formula, system, method, remark, quadrupole coupling eQVzz/h of ⁹¹Zr [MHz]
m-ZrO2, "Cl_O-N_O complex, charge -1, spin 1/2, on the O site with 4 Zr at a mean 2.21 Å and the O site with 3 Zr at a mean 2.09 Å, about C1 symmetry, nucleus: Zr with 7 O at 2.06 to 2.28 Å, 3.11 Å from the atom with the most spin", PBEsol on HSE06 geometries, not checked against measurements, -7.94